Computed values

| compound | functional | result |
|---|---|---|
| In0.5625Al0.4375As0.3125P0.6875/In0.625Ga0.375As on In0.5625Al0.4375As0.3125P0.6875(001) | HSE06 with spin–orbit coupling | CBM of the second layer relative to the first layer -0.803 eV; VBM of the first layer relative to the second layer -0.657 eV; calculated energy gap of the first layer 2.03 eV; calculated energy gap of the second layer 0.573 eV |
| InxGa1−xSb (x = 0.3125)/InxAl1−xSb (x = 0.5) heterostructure, strained to In0.25Al0.75Sb (001) | HSE06 with spin–orbit coupling | CBM of the second layer relative to the first layer 0.597 eV; VBM of the first layer relative to the second layer 0.192 eV; calculated energy gap of the first layer 0.255 eV; calculated energy gap of the second layer 1.04 eV |
| In0.3125Al0.625Ga0.0625As0.6875Sb0.3125/In0.375Al0.5625Ga0.0625As heterostructure, strained to In0.25Al0.75As (001) | HSE06 with spin–orbit coupling | CBM of the second layer relative to the first layer -0.207 eV; VBM of the first layer relative to the second layer 0.403 eV; calculated energy gap of the first layer 1.43 eV; calculated energy gap of the second layer 1.63 eV |
| AlSb/AlAs0.1875Sb0.8125 on Al0.125Ga0.875Sb(001) | HSE06 with spin–orbit coupling | CBM of the second layer relative to the first layer -0.125 eV; VBM of the first layer relative to the second layer 0.0887 eV; calculated energy gap of the first layer 1.47 eV; calculated energy gap of the second layer 1.43 eV |
| AlP/AlAs heterostructure, strained to GaAs (110) | HSE06 with spin–orbit coupling | CBM of the second layer relative to the first layer 0.287 eV; VBM of the first layer relative to the second layer -0.366 eV; calculated energy gap of the first layer 2.05 eV; calculated energy gap of the second layer 1.97 eV |
| AlN/InxGa1−xN (x = 0.0625) heterostructure, strained to GaN (0001) | HSE06 with spin–orbit coupling | CBM of the second layer relative to the first layer -1.54 eV; calculated energy gap of the first layer 5.08 eV; calculated energy gap of the second layer 2.96 eV |
| AlAs1−xSbx (x = 0.8125)/Al0.0625Ga0.9375As0.3125Sb0.6875 heterostructure, strained to GaSb (001) | HSE06 with spin–orbit coupling | CBM of the second layer relative to the first layer -0.579 eV; VBM of the first layer relative to the second layer -0.457 eV; calculated energy gap of the first layer 1.44 eV; calculated energy gap of the second layer 0.405 eV |
| Zn0.4375Cd0.5625Se/Zn0.375Cd0.4375Mg0.1875S0.625Se0.375 on InP(001) | HSE06 with spin–orbit coupling | CBM of the second layer relative to the first layer 0.256 eV; VBM of the first layer relative to the second layer 0.376 eV; calculated energy gap of the first layer 1.68 eV; calculated energy gap of the second layer 2.32 eV |
| In0.25Al0.125Ga0.625As/Al0.375Ga0.625As0.875Sb0.125 on GaAs(001) | HSE06 with spin–orbit coupling | CBM of the second layer relative to the first layer 0.408 eV; VBM of the first layer relative to the second layer -0.0286 eV; calculated energy gap of the first layer 1.16 eV; calculated energy gap of the second layer 1.53 eV |
| Al0.3125Ga0.6875As0.6875Sb0.3125/Al0.5Ga0.5As0.375Sb0.625 heterostructure, strained to InP (001) | HSE06 with spin–orbit coupling | CBM of the second layer relative to the first layer 0.401 eV; VBM of the first layer relative to the second layer -0.121 eV; calculated energy gap of the first layer 1.06 eV; calculated energy gap of the second layer 1.34 eV |
| GaAs/InxGa1−xP (x = 0.9375) heterostructure, strained to In0.875Ga0.125P (001) | HSE06 with spin–orbit coupling | CBM of the second layer relative to the first layer 0.0497 eV; VBM of the first layer relative to the second layer 0.530 eV; calculated energy gap of the first layer 0.839 eV; calculated energy gap of the second layer 1.42 eV |
| Si1−xGex (x = 0.5625)/Si1−xSnx (x = 0.125) heterostructure, strained to Si (110) | HSE06 with spin–orbit coupling | CBM of the second layer relative to the first layer -0.345 eV; VBM of the first layer relative to the second layer 0.0750 eV; calculated energy gap of the first layer 0.640 eV; calculated energy gap of the second layer 0.370 eV |